ligand-exchange pathway from Pt(CH2CHCH2)2 + Al(CH3)3 to Pt(CH2CHCH2)(CH3) + Al(CH2CHCH2)(CH3)2 in the gas phase by PBE0-D3(BJ)//ωB97X-D3(BJ) (remark: not checked against measurements) → reaction enthalpy at 298 K 114.5 kJ/mol
gas-phase reaction Hacac → CH3C(OH)CHCO + CH3, Hacac: acetylacetone (enol) by PBE0-D3(BJ) → reaction enthalpy at 298 K 370.1 kJ/mol, reaction entropy at 298 K and 1 bar 157 J/(mol K)
the gas-phase oxidative addition RhCl(PF3) + CH4 → RhH(CH3)Cl(PF3) by r2SCAN-D4//ωB97X-D3(BJ) (remark: the same calculation in ωB97M-V missed its lab check on transition metals' reaction enthalpies) → reaction enthalpy at 298 K -91.3 kJ/mol
the gas-phase reaction InF3 + NH3 → InF2(NH2) + HF by ωB97M-V//PBE0-D3(BJ) (remark: not checked against measurements) → reaction enthalpy at 298 K 25.0 kJ/mol, Gibbs energy of reaction at 298 K and 1 bar 23 kJ/mol, Gibbs energy of reaction at 500 K and 1 bar 21 kJ/mol, Gibbs energy of reaction at 700 K and 1 bar 18 kJ/mol
gas-phase reaction Sc(N(CH3)2)3 → ScH(N(CH3)2)2 + CH3NCH2 by RPBE//PBE0-D3(BJ) (remark: not checked against measurements) → reaction enthalpy at 298 K 154.8 kJ/mol
gas-phase oxidative-addition pathway from Ru(C6H6) + HI to RuH(C6H6)I by ωB97M-V//ωB97X-D3(BJ) (ωB97X-V for some structures) (remark: this method missed its lab check on transition metals' reaction enthalpies) → reaction enthalpy at 298 K -248.9 kJ/mol, Gibbs energy of reaction at 100 °C and 1 bar -197.6 kJ/mol, Gibbs energy of reaction at 200 °C and 1 bar -183.1 kJ/mol, Gibbs energy of reaction at 300 °C and 1 bar -168.6 kJ/mol, Gibbs energy of reaction at 400 °C and 1 bar -154.1 kJ/mol
ligand-exchange pathway from Rh(CH2CHCH2)3 + BCl3 to Rh(CH2CHCH2)2Cl + BCl2CH2CHCH2 in the gas phase by PBE0-D3(BJ)//ωB97X-D3(BJ) (remark: not checked against measurements) → reaction enthalpy at 298 K 18.1 kJ/mol
gas-phase reaction Ni(CH2CHCH2)2 → Ni + CH2CHCH2CH2CHCH2 by PBE0-D3(BJ) (remark: not checked against measurements; a ground state's spin is unsure) → reaction enthalpy at 298 K 266.0 kJ/mol, reaction entropy at 298 K and 1 bar 166 J/(mol K)
gas-phase reaction RhCl(cod) + H2 → RhH(cod) + HCl, cod: 1,5-cyclooctadiene by PBE0-D3(BJ) (remark: not checked against measurements) → reaction enthalpy at 298 K 126.4 kJ/mol, reaction entropy at 298 K and 1 bar 26 J/(mol K)
ligand-exchange pathway from TiI4 + BCl3 to TiClI3 + BCl2I in the gas phase by PBE0-D3(BJ)//ωB97X-D3(BJ) (remark: not checked against measurements) → reaction enthalpy at 298 K 19.1 kJ/mol
gas-phase reaction SiCl(CH3)3 → SiCl(CH2)(CH3)2 + H by r2SCAN-D4//PBE0-D3(BJ) (remark: not checked against measurements) → reaction enthalpy at 298 K 407.0 kJ/mol
gas-phase reaction CH3C(CH2)CH3 → CH3C(CH2)CH2 + H by RPBE//PBE0-D3(BJ) → reaction enthalpy at 298 K 343.0 kJ/mol
protonolysis reaction NbBr5(g) + HCOOH(g) → Nb(HCOO)Br4(g) + HBr(g) by PW6B95-D3(BJ)//ωB97X-D3(BJ) (remark: the same calculation in ωB97M-V missed its lab check on transition metals' reaction enthalpies) → reaction enthalpy at 298 K -5.0 kJ/mol
gas-phase abstraction from TaBr5 by CH3 to form TaBr4 and CH3Br by r2SCAN-D4//ωB97X-D3(BJ) (remark: the same calculation in ωB97M-V missed its lab check on transition metals' reaction enthalpies; strong spin-orbit coupling is left out) → reaction enthalpy at 298 K 3.4 kJ/mol
gas-phase reaction Ir(Me-amd)(C2H4)2 + NH3 → Ir(NH2)(C2H4)2 + HMe-amd, Me-amd: N,N'-dimethylacetamidinato by CCSD(T)//PBE0-D3(BJ) (remark: not checked against measurements) → reaction enthalpy at 298 K 148.1 kJ/mol
gas-phase abstraction from In(CH3)3 by OH to form In(CH2)(CH3)2 and H2O by PW6B95-D3(BJ)//ωB97X-D3(BJ) → reaction enthalpy at 298 K -68.7 kJ/mol
gas-phase reaction AlH2(NiPr2) → AlH3 + iPrN=CMe2 by PBE0-D3(BJ) (remark: not checked against measurements) → reaction enthalpy at 298 K 164.9 kJ/mol, reaction entropy at 298 K and 1 bar 171 J/(mol K)
gas-phase oxidative addition Pt(CH3)2(cod) + SiH4 → PtH(SiH3)(CH3)2(cod), cod: 1,5-cyclooctadiene by r2SCAN-D4//ωB97X-D3(BJ) (remark: the same calculation in ωB97M-V missed its lab check on transition metals' reaction enthalpies; a species has a lower, rearranged form) → reaction enthalpy at 298 K 8.9 kJ/mol
the gas-phase ligand exchange SiH2I2 + SiH3N(CH3)2 → SiHI2N(CH3)2 + SiH4 by CCSD(T)//ωB97X-D3(BJ) (remark: not checked against measurements) → reaction enthalpy at 298 K -31.8 kJ/mol
the gas-phase reaction B(NHMe)3 → BH(NHMe)2 + HN=CH2 by ωB97M(2)//PBE0-D3(BJ) (remark: not checked against measurements) → reaction enthalpy at 298 K 174.8 kJ/mol
gas-phase silylation TiCpCl3 + SiH4 → Ti(SiH3)CpCl2 + HCl by ωB97M-V//ωB97X-D3(BJ) (remark: not checked against measurements) → reaction enthalpy at 298 K 126.9 kJ/mol, Gibbs energy of reaction at 100 °C and 1 bar 130.8 kJ/mol, Gibbs energy of reaction at 200 °C and 1 bar 132.0 kJ/mol, Gibbs energy of reaction at 300 °C and 1 bar 133.0 kJ/mol, Gibbs energy of reaction at 400 °C and 1 bar 134.0 kJ/mol
ligand-exchange pathway from ScBr3 + Al(CH3)3 to Sc(CH3)Br2 + Al(CH3)2Br in the gas phase by r2SCAN-D4//ωB97X-D3(BJ) (remark: not checked against measurements) → reaction enthalpy at 298 K 47.4 kJ/mol
the gas-phase reaction PH2(NH2) → PH + NH3 by CCSD(T)//PBE0-D3(BJ) (remark: not checked against measurements) → reaction enthalpy at 298 K 184.1 kJ/mol
gas-phase reaction HfMe4 + HF → HfMe3F + CH4 by PBE0-D3(BJ) → reaction enthalpy at 298 K -231.0 kJ/mol, reaction entropy at 298 K and 1 bar -1 J/(mol K)
gas-phase abstraction from PtF6 by CH3 to form PtF5 and CH3F by PBE0-D3(BJ)//ωB97X-D3(BJ) (remark: the same calculation in ωB97M-V missed its lab check on transition metals' reaction enthalpies; strong spin-orbit coupling is left out) → reaction enthalpy at 298 K -254.1 kJ/mol
gas-phase reaction Al(CH3)Cl2 → AlCl2 + CH3 by optB88-vdW//PBE0-D3(BJ) (remark: not checked against measurements) → reaction enthalpy at 298 K 327.0 kJ/mol
gas-phase reaction MoOBr4 → MoOBr3 + Br by optB88-vdW//PBE0-D3(BJ) (remark: not checked against measurements) → reaction enthalpy at 298 K 175.4 kJ/mol
gas-phase reaction SiI3OCH(CH2N(CH3)2)(CH3) → SiI3OC(CH2)(CH3) + HN(CH3)2 by CCSD(T)//PBE0-D3(BJ) (remark: not checked against measurements) → reaction enthalpy at 298 K 80.4 kJ/mol
gas-phase reaction W((CH3)3CN)2(N(CH3)2)2 → W((CH3)3CN)2(N(CH3)2) + N(CH3)2 by PBE0-D3(BJ) (remark: not checked against measurements) → reaction enthalpy at 298 K 344.2 kJ/mol, reaction entropy at 298 K and 1 bar 202 J/(mol K)
the gas-phase abstraction TaBr5 + SiH3 → TaBr4 + SiH3Br by PW6B95-D3(BJ)//ωB97X-D3(BJ) (remark: the same calculation in ωB97M-V missed its lab check on transition metals' reaction enthalpies; strong spin-orbit coupling is left out) → reaction enthalpy at 298 K -109.9 kJ/mol
gas-phase reaction Ti(NEt2)(OMe)3 → TiH(OMe)3 + EtN=CHMe by r2SCAN-D4//PBE0-D3(BJ) (remark: not checked against measurements) → reaction enthalpy at 298 K 173.4 kJ/mol
gas-phase oxidative-addition pathway from IrH(CO)3 + SiH2Cl2 to IrH2(SiHCl2)(CO)3 by r2SCAN-D4//ωB97X-D3(BJ) (remark: the same calculation in ωB97M-V missed its lab check on transition metals' reaction enthalpies) → reaction enthalpy at 298 K -127.0 kJ/mol